Calculated properties

Rh3CuAl4 (Pmmm), neutral Cu-site vacancy, 32-atom cell | BEEF-vdW | density of states within about 0.4 eV of the Fermi level 0.382 states/eV per atom
Pt2B (Fddd) | rev-vdW-DF2 | density of states within about 0.4 eV of the Fermi level 0.310 states/eV per atom
LaPt4Zn2Al (R-3m), neutral Pt antisite on the La site, 32-atom cell | r²SCAN+SOC | density of states within about 0.4 eV of the Fermi level 0.395 states/eV per atom
SrPt4B (P6/mmm), Pd-on-Pt substitution (6-fold site), 1 in 24 | HSE06 | density of states within about 0.4 eV of the Fermi level 0.361 states/eV per atom
Ag8CuIn5 (P3m1), Pt-on-Ag substitution (site 2 of 8), 4.17% Pt | PBEsol (remark: doubtful: the cells may differ in a second way, such as a distortion that only some of them made, so their differences needn't come from the stated change) | density of states within about 0.4 eV of the Fermi level 0.297 states/eV per atom
LaPt4Ni (P6/mmm) | r²SCAN | density of states within about 0.4 eV of the Fermi level 0.716 states/eV per atom | shear modulus (Hill average) 76.90 GPa | Young's modulus (Hill average) 203.2 GPa | elastic constant C11 285.3 GPa | elastic constant C12 142.8 GPa | elastic constant C13 131.0 GPa
Ti6ZnSn (P4/mmm) | LDA | density of states within about 0.4 eV of the Fermi level 1.268 states/eV per atom
Hf5ZrC3N3 (Amm2) | MS0 | density of states within about 0.4 eV of the Fermi level 0.212 states/eV per atom
L12 MnPt3 (Pm-3m), Ru substituting for Pt, 1 in 24 | PBEsol (remark: doubtful) | density of states within about 0.4 eV of the Fermi level 0.835 states/eV per atom | spin polarisation near the Fermi level 38.05 % | net spin moment of the cell 31.58 μB | largest spin moment on one atom 3.756 μB
HfZr3Pd2 (P4mm) | r²SCAN | density of states within about 0.4 eV of the Fermi level 0.670 states/eV per atom | shear modulus (Hill average) 53.47 GPa | Young's modulus (Hill average) 141.4 GPa | elastic constant C11 220.4 GPa | elastic constant C12 84.69 GPa | elastic constant C13 109.3 GPa
Ti2Cu3Al3 (Pmmm) | r²SCAN | density of states within about 0.4 eV of the Fermi level 0.686 states/eV per atom
Mg2AuGa2 (C2/m), Al-on-Mg substitution (9-fold site), 1 in 12 | SOGGA11 | density of states within about 0.4 eV of the Fermi level 0.300 states/eV per atom
ZrPt6Sn (P4/mmm), Hf substituting for Zr, 1 in 4 | r²SCAN+SOC | density of states within about 0.4 eV of the Fermi level 0.290 states/eV per atom
PtAg5 (P-6m2) | PBEsol (remark: doubtful) | density of states within about 0.4 eV of the Fermi level 0.355 states/eV per atom
TiCoSi4 (R-3m) | LDA | density of states within about 0.4 eV of the Fermi level 0.346 states/eV per atom
Hf2TiV2S10 (P-3m1) | MVS | density of states within about 0.4 eV of the Fermi level 0.312 states/eV per atom | spin polarisation near the Fermi level 83.36 % | largest spin moment on one atom 1.211 μB